Calculated properties

r2SCANh gives Li$_{2}$NiO$_{2}$F (C2/m) a magnetization M of 0.00 μ_B/atom. r2SCAN+rVV10 predicts that ScNbTc (P4/nmm) has a bulk modulus B of 127 GPa.